Computed values

r²SCAN with spin–orbit coupling predicts that As<sub>2</sub>Se<sub>3</sub> (C2/m) (remark: The undoped crystal's own electrons and holes change the coefficient by 10 μV/K or more up to 10¹⁸ per cm³ at 600 K and up to 10¹⁹ at 900 K, and the second set's often at heavier doping and lower temperature too. Those values, of which some even have their sign reversed, hang on the gap, and on giving electrons and holes the same relaxation time. r2SCAN usually makes a gap too narrow. HSE06 gives these bands a gap of 1.03 eV) has a Seebeck coefficient at zero doping and 600 K with 1/τ(E) ∝ DOS(E) of -610 μV/K and a Seebeck coefficient at zero doping and 900 K with 1/τ(E) ∝ DOS(E) of -408 μV/K.
r²SCAN+U predicts that CoSc<sub>2</sub>O<sub>4</sub> (Fd-3m) (600 K) has a force from third-order IFCs as % of that from second-order IFCs at classical thermal displacements of 22, a percentage contribution of four-phonon processes to the scattering of heat-carrying phonons of 9 and a coherence contribution to lattice thermal conductivity in percent of 8.
r²SCAN predicts that D019 WCo3 (P63/mmc) (remark: without LO-TO splitting) has a highest-frequency Γ mode without LO–TO splitting of 300 1/cm.
r²SCAN with spin–orbit coupling predicts that electrons in the conduction band of Ag<sub>2</sub>CdGeO<sub>4</sub> (I-4) (remark: The undoped crystal's own electrons and holes change the coefficient by 10 μV/K or more up to 10¹⁹ per cm³ at 300 K, up to 10²⁰ at 600 K and up to 10²⁰ at 900 K, and the second set's often at heavier doping and lower temperature too. Those values hang on the overlap, and on giving electrons and holes the same relaxation time. r2SCAN can close a real gap. HSE06 gives these bands a gap of 0.83 eV) has a Seebeck coefficient at 600 K and a carrier concentration of 1e+18 cm⁻³ of -41 μV/K, a Seebeck coefficient at 600 K and a carrier concentration of 1e+19 cm⁻³ of -46 μV/K and a Seebeck coefficient at 600 K and a carrier concentration of 1e+20 cm⁻³ of -66 μV/K.
r²SCAN predicts that NaGaH<sub>4</sub> (Cmcm) has a specific heat capacity at constant volume c<sub>V</sub> (T = 298 K) of 0.868 kJ/(kg K).
r²SCAN with spin–orbit coupling predicts that electrons in Sr2Zn2Sb2O (P63/mmc) (remark: The undoped crystal's own electrons and holes change the coefficient by 10 μV/K or more up to 10¹⁸ per cm³ at 900 K, and the second set's often at heavier doping and lower temperature too. Those values hang on the gap, and on giving electrons and holes the same relaxation time. r2SCAN usually makes a gap too narrow. HSE06 gives these bands a gap of 0.94 eV) has a Seebeck coefficient at 900 K and a carrier concentration of 1e+18 cm⁻³ of -419 μV/K, a Seebeck coefficient at 900 K and a carrier concentration of 1e+19 cm⁻³ of -422 μV/K, a Seebeck coefficient at 900 K and a carrier concentration of 1e+20 cm⁻³ of -233 μV/K and a Seebeck coefficient at 900 K and a carrier concentration of 1e+21 cm⁻³ of -79 μV/K.
r²SCAN+U gives Mn(BF4)2 (Pnma) (remark: has imaginary modes; without LO-TO splitting) a highest-frequency Γ mode without LO–TO splitting of 1239 1/cm.
r²SCAN with spin–orbit coupling gives holes in TlErSe<sub>2</sub> (R-3m) a Seebeck coefficient at 300 K and a carrier concentration of 1e+18 cm⁻³ of 338 μV/K, a Seebeck coefficient at 300 K and a carrier concentration of 1e+19 cm⁻³ of 156 μV/K and a Seebeck coefficient at 300 K and a carrier concentration of 1e+20 cm⁻³ of 46 μV/K.